Compound, Space group, Case, Method, Result
LuZrPSe, "R3m, No. 160", fixed ScZrPSe cell, DFT-r2SCAN, avg. NN distance rNN 2.630 Å; Lu-site bond length averaged over the 6 nearest neighbours 2.747 Å
CaScS2, "P4/mmm, No. 123", fixed CaYS2 cell, DFT-r2SCAN, avg. NN distance rNN 2.792 Å; Sc-site bond length averaged over the 6 nearest neighbours 2.793 Å
D03 Fe3Ga, "Fm-3m, No. 225", [001]–[110] shear strain: +6.75%, DFT-r2SCAN, avg. NN distance rNN 2.426 Å; shortest Fe–neighbor distance in the first coordination shell 2.424 Å; longest center-to-vertex distance in the Fe coordination polyhedron 2.596 Å
ordered Sc0.75Ga0.25N, "C2/m, No. 12", fixed Sc3InN4 cell, DFT-r2SCAN, avg. NN distance rNN 2.249 Å; Ga-site bond length averaged over the 6 nearest neighbours 2.251 Å
Gd3ZrO, "P-4m2, No. 115", "-4.5% strain along the [001] axis, no transverse cell relaxation", DFT-PBEsol, avg. NN distance rNN 2.537 Å; shortest O–neighbor distance in the first coordination shell 2.288 Å; longest center-to-vertex distance in the O coordination polyhedron 2.399 Å
Rb3CuI2, "Immm, No. 71", "+1.5% equibiaxial strain in (001), other strain components zero", DFT-HSE06, avg. NN distance rNN 3.717 Å; shortest Rb–neighbor distance in the first coordination shell 3.703 Å; longest center-to-vertex distance in the Rb coordination polyhedron 3.759 Å
SrRhGa, "P4/nmm, No. 129", "+1.5% equibiaxial strain in (001), other strain components zero", DFT-r2SCAN, avg. NN distance rNN 2.739 Å; shortest Ga–neighbor distance in the first coordination shell 2.526 Å; longest center-to-vertex distance in the Ga coordination polyhedron 2.526 Å
As2S2Se, "R3m, No. 160", fixed Sb2S2Se cell, r2SCAN+D3(BJ), avg. NN distance rNN 2.655 Å; As-site bond length averaged over the 6 nearest neighbours 2.701 Å
MgPb3SnS5, "R3m, No. 160", "-3.6% strain along the [0001] axis, no transverse cell relaxation", DFT-r2SCAN, avg. NN distance rNN 2.833 Å; shortest Pb–neighbor distance in the first coordination shell 2.917 Å; longest center-to-vertex distance in the Pb coordination polyhedron 2.953 Å
Pt2NiGa, P4/mmm, +4.5% shear strain between [001] and [100], DFT-r2SCAN, avg. NN distance rNN 2.601 Å; shortest Ni–neighbor distance in the first coordination shell 2.601 Å; longest center-to-vertex distance in the Ni coordination polyhedron 2.755 Å
Sr2Ag, I4/mmm, on the lattice of Ba2Ag, DFT-r2SCAN, avg. NN distance rNN 3.508 Å; Sr-site bond length averaged over the 9 nearest neighbours 3.829 Å
B1 calcium oxide, -, "+3% strain along the [110] axis, no transverse cell relaxation", DFT-r2SCAN, avg. NN distance rNN 2.405 Å; shortest Ca–neighbor distance in the first coordination shell 2.405 Å; longest center-to-vertex distance in the Ca coordination polyhedron 2.441 Å